Calculated properties

Sc₃GeTe₂ (P-3m1) was studied in r²SCAN, where its crystal density equals 5.304 g/cm³, its mean NN distance equals 2.827 Å, its cell length a equals 4.057 Å, its lattice parameter c equals 10.16 Å and its average Sc-site bond length (6 nearest neighbors) equals 2.896 Å.

Within r²SCAN, Cs2GaScO4 (P2/m) is found to have a crystal density of 5.972 g/cm³, a mean NN distance of 2.338 Å, a cell length a of 5.684 Å, a length of lattice vector b of 3.272 Å, a lattice parameter c of 6.916 Å and an angle between the a and c axes of the conventional cell of 106.1 deg.

Within r²SCAN, Ag₄BC (P4/mmm) is found to have a crystal density of 8.613 g/cm³, a mean NN distance of 2.417 Å, a mean nearest-neighbour (NN) distance of boron for a coordination number of 8 of 2.414 Å and a mean nearest-neighbour (NN) distance of carbon for a coordination number of 8 of 2.432 Å.

Sc₂Pd₃In₂ (R-3m) was studied in r²SCAN, where its crystal density equals 7.902 g/cm³, its mean NN distance equals 2.723 Å, its cell length a equals 4.662 Å, its lattice parameter c equals 21.39 Å and its Pd-site bond distance averaged over the first neighbor shell equals 2.936 Å.

Within r²SCAN, NaCuAl2O4 (R-3m) (2 + 2 superlattice) is found to have a crystal density of 4.574 g/cm³, a mean NN distance of 2.021 Å, a cell length a of 2.834 Å, a lattice parameter c of 64.03 Å, a mean nearest-neighbour (NN) distance of sodium for a coordination number of 6 of 2.315 Å and a mean nearest-neighbour (NN) distance of copper for a coordination number of 6 of 2.364 Å.

Ta₂Nb₂CN (Pm) was studied in r²SCAN, where its crystal density equals 11.56 g/cm³, its mean NN distance equals 2.175 Å, its cell length a equals 4.905 Å, its length of lattice vector b equals 3.115 Å, its lattice parameter c equals 5.391 Å and its angle between the a and c axes of the conventional cell equals 90.06 deg.

Within r²SCAN, BaCa₃O₄ (Pm-3m) is found to have a crystal density of 4.152 g/cm³, a mean NN distance of 2.524 Å, a cell length a of 5.048 Å and a mean nearest-neighbour (NN) distance of calcium for a coordination number of 6 of 2.524 Å.

Na₂SnGeCl₆ (R3) ([1-100] axis strained uniaxially by -1.5%) was studied in r²SCAN, where its crystal density equals 2.481 g/cm³, its mean NN distance equals 2.529 Å, its shortest Sn–neighbor distance in the first coordination shell equals 2.567 Å and its mean strain normal to the load axis equals 0.567 %.

Experiment gives WAl4 (Cm) a density of 6.04 g/cm³ (X-ray). Within r²SCAN, WAl₄ (I4/m) is found to have a crystal density of 6.418 g/cm³, a mean NN distance of 2.653 Å, a cell length a of 6.523 Å, a lattice parameter c of 3.548 Å and an average W-site bond length (12 nearest neighbors) of 2.773 Å.

Pt8PdAu3 (C2/m) was studied in PBEsol, where its crystal density equals 20.21 g/cm³, its mean NN distance equals 2.764 Å, its cell length a equals 7.852 Å, its length of lattice vector b equals 7.835 Å, its lattice parameter c equals 6.343 Å and its angle between the a and c axes of the conventional cell equals 108.1 deg.

Within PBEsol, SrRuRhAs2 (I-4m2) is found to have a crystal density of 7.574 g/cm³, a mean NN distance of 2.597 Å, a cell length a of 4.069 Å, a lattice parameter c of 11.69 Å and an average Sr-site bond length (16 nearest neighbors) of 3.429 Å.

Within r²SCAN, Mg₂SeTe (P-4m2) is found to have a crystal density of 3.560 g/cm³, a mean NN distance of 2.647 Å, a cell length a of 4.389 Å, a lattice parameter c of 6.178 Å and an average Mg-site bond length (4 nearest neighbors) of 2.686 Å.

MgNbGa₂ (P4/mmm) was studied in r²SCAN, where its crystal density equals 6.493 g/cm³, its mean NN distance equals 2.828 Å, its cell length a equals 4.112 Å, its lattice parameter c equals 3.883 Å and its average Nb-site bond length (12 nearest neighbors) equals 2.854 Å.

Within r²SCAN, V₄MoW₃ (Fmmm) is found to have a crystal density of 12.14 g/cm³, a mean NN distance of 2.628 Å, a cell length a of 6.175 Å, a length of lattice vector b of 8.509 Å, a lattice parameter c of 8.864 Å and a mean nearest-neighbour (NN) distance of molybdenum for a coordination number of 8 of 2.665 Å.

Ta₃NbN₂ (P3m1) was studied in PBEsol, where its crystal density equals 13.85 g/cm³, its mean NN distance equals 2.154 Å, its cell length a equals 3.093 Å, its lattice parameter c equals 9.607 Å and its average Nb-site bond length (3 nearest neighbors) equals 2.161 Å.

Within r²SCAN, RbGaBr₂Cl (P-1) is found to have a crystal density of 3.287 g/cm³, a mean NN distance of 2.538 Å, a cell length a of 7.304 Å, a length of lattice vector b of 7.327 Å, a lattice parameter c of 8.346 Å and a mean nearest-neighbor distance dNN(Cl) of 2.247 Å.

Within r²SCAN, Mo₆N (P-31m) is found to have a crystal density of 9.778 g/cm³, a mean NN distance of 2.086 Å, a cell length a of 4.975 Å, a lattice parameter c of 4.673 Å and a Mo-site bond distance averaged over the first neighbor shell of 2.086 Å.

Within PBEsol, Au₃SiF₇ (Cm) is found to have a crystal density of 6.280 g/cm³, a mean NN distance of 1.858 Å, a cell length a of 11.22 Å, a length of lattice vector b of 6.072 Å, a lattice parameter c of 7.901 Å and an angle between the a and c axes of the conventional cell of 132.4 deg.

Within r²SCAN, CaPd₂AsP₃ (Imm2) is found to have a crystal density of 5.032 g/cm³, a mean NN distance of 2.377 Å, a cell length a of 5.459 Å, a length of lattice vector b of 7.062 Å, a lattice parameter c of 7.203 Å and a mean nearest-neighbour (NN) distance of phosphorus for a coordination number of 4 of 2.298 Å.

Zr₅C₂N₃ (P-6m2) was studied in r²SCAN, where its crystal density equals 6.765 g/cm³, its mean NN distance equals 2.330 Å, its cell length a equals 3.190 Å, its lattice parameter c equals 14.54 Å and its average Zr-site bond length (6 nearest neighbors) equals 2.347 Å.

Within r²SCAN, W3NbC4 (Amm2) is found to have a crystal density of 13.46 g/cm³, a mean NN distance of 2.187 Å, a cell length a of 2.940 Å, a length of lattice vector b of 5.694 Å, a lattice parameter c of 10.21 Å and an average Nb-site bond length (6 nearest neighbors) of 2.255 Å.

Within r²SCAN, Cd3Hg2SeTe4 (R3m) is found to have a crystal density of 6.481 g/cm³, a mean NN distance of 2.785 Å, a cell length a of 4.588 Å, a lattice parameter c of 55.99 Å and an average Hg-site bond length (4 nearest neighbors) of 2.831 Å.

AuPbAsO₄ (P-1) was studied in r²SCAN, where its crystal density equals 7.892 g/cm³, its mean NN distance equals 1.842 Å, its cell length a equals 4.880 Å, its length of lattice vector b equals 5.875 Å, its lattice parameter c equals 8.557 Å and its average Au-site bond length (2 nearest neighbors) equals 2.035 Å.

Within PBEsol, NaLi₂Sb (Amm2) is found to have a crystal density of 2.204 g/cm³, a mean NN distance of 2.829 Å, a cell length a of 5.947 Å, a length of lattice vector b of 4.817 Å, a lattice parameter c of 8.344 Å and an average Na-site bond length (2 nearest neighbors) of 2.974 Å.

Mg7BeSe8 (P3m1) was studied in r²SCAN, where its crystal density equals 3.375 g/cm³, its mean NN distance equals 2.465 Å, its cell length a equals 8.294 Å, its lattice parameter c equals 6.696 Å, its mean nearest-neighbour (NN) distance of magnesium for a coordination number of 4 equals 2.566 Å and its mean nearest-neighbour (NN) distance of beryllium for a coordination number of 4 equals 2.305 Å.

Within r²SCAN, V₃AgCu (I4mm) is found to have a crystal density of 7.887 g/cm³, a mean NN distance of 2.566 Å, a cell length a of 3.042 Å, a lattice parameter c of 14.75 Å and an average Ag-site bond length (14 nearest neighbors) of 2.841 Å.

CrNi₃S₄ (P-43m) was studied in r²SCAN, where its crystal density equals 4.276 g/cm³, its mean NN distance equals 2.167 Å, its cell length a equals 5.172 Å and its average Cr-site bond length (4 nearest neighbors) equals 2.142 Å.

LiYPdGe (F-43m) was studied in r²SCAN, where its crystal density equals 6.674 g/cm³, its mean NN distance equals 2.811 Å, its cell length a equals 6.492 Å and its average Ge-site bond length (8 nearest neighbors) equals 2.811 Å.

Within r²SCAN, CdHgZn3Se5 (R3m) is found to have a crystal density of 5.957 g/cm³, a mean NN distance of 2.493 Å, a cell length a of 4.127 Å, a lattice parameter c of 51.24 Å and an average Se-site bond length (4 nearest neighbors) of 2.543 Å.

Within r²SCAN, Hf₄N₃O (Cmmm) is found to have a crystal density of 13.74 g/cm³, a mean NN distance of 2.227 Å, a cell length a of 6.398 Å, a length of lattice vector b of 9.070 Å, a lattice parameter c of 3.215 Å and an average Hf-site bond length (6 nearest neighbors) of 2.269 Å.

BaAg₂SeTe (P3m1) was studied in HSE06, where its crystal density equals 6.367 g/cm³, its mean NN distance equals 2.919 Å, its cell length a equals 4.680 Å, its lattice parameter c equals 7.693 Å and its average Ba-site bond length (12 nearest neighbors) equals 3.649 Å.

Be2Si2P3Sb (C2) was studied in r²SCAN, where its crystal density equals 3.257 g/cm³, its mean NN distance equals 2.229 Å, its cell length a equals 11.74 Å, its length of lattice vector b equals 5.286 Å, its lattice parameter c equals 5.296 Å and its angle between the a and c axes of the conventional cell equals 116.3 deg.